Calculated properties

compound; theory; remark; binding energy of the free neutral atom to the sheet (positive if bound) [eV]
intralayer Cu interstitial in free-standing monolayer 2H-MoSe2; r²SCAN+rVV10; "the same atoms are lower as another defect; not checked against measurements"; -0.70